DFT-r2SCAN run on diffusion of the interstitial C along the coincidence interface of Al-terminated θ-CuAl2(001) with Ta-terminated WC-type TaN(0001), near-coincidence 3:15 cell, rotated through 15°, TaN layer under 0.1% and -3.7% in-plane strain (remark: this method missed its lab check; an idealized interface; some host atoms leave their sites in the lowest form) finished: segregation energy of the defect from the CuAl2 lattice interior (negative = trapped at the boundary) = -0.50 eV
RPBE run on diffusion of the pair of substitutional Cl and a vacancy on Al sites along the Σ5 (310)[001] symmetric tilt grain boundary in θ-CuAl2 (remark: not checked against measurements) finished: segregation energy of the defect from the CuAl2 lattice interior (negative = trapped at the boundary) = -1.36 eV